When neutral interstitial xenon (Xe_i) in tetragonal Ac3O4I (space group P4/mmm) (supercell of 32 atoms) is calculated with r2SCAN, the largest host-atom relaxation distance is 2.410 Å. When a trigonal BeSrAsH(11-20) slab (space group P3m1) (9.9 Å slab) is calculated with HSE06, the calculated E_gap is 1.9 eV. When a half-Heusler CuMgSb(110) slab (8.7 Å slab) is calculated with PBEsol, the electronic density of states near the Fermi level (within about 0.2 eV) is 0.168 states/eV per atom. When a neutral scandium-site vacancy (VSc) (14-fold site) in tetragonal Sn2Sc5Sb (space group I4/mcm) (supercell of 32 atoms) is calculated with HSE06 (remark: doubtful: the average over energy may be far from the value at the Fermi level itself, and can even change the other way), the electronic density of states near the Fermi level (within about 0.4 eV) is 0.726 states/eV per atom. When Ruddlesden–Popper V2Sr3O7 is calculated with r2SCAN, the electronic density of states near the Fermi level (within about 0.4 eV) is 0.329 states/eV per atom. When a substitutional molybdenum impurity at the gold site (Mo_Au) in A15 AuV3 (1-in-8 replacement) is calculated with vdW-DF-cx, the electronic density of states near the Fermi level (within about 0.4 eV) is 1.306 states/eV per atom. When hexagonal AlCu2Ca (space group P63/mmc) is calculated with HSE06 (remark: doubtful), the electronic density of states near the Fermi level (within about 0.4 eV) is 0.388 states/eV per atom. When a neutral strontium-site vacancy (VSr) in rhombohedral YSr2AsO6 (space group R-3) (supercell of 30 atoms) is calculated with PBEsol, the total spin magnetic moment of the cell is 2 μB and the maximum site-projected spin moment is 0.262 μB.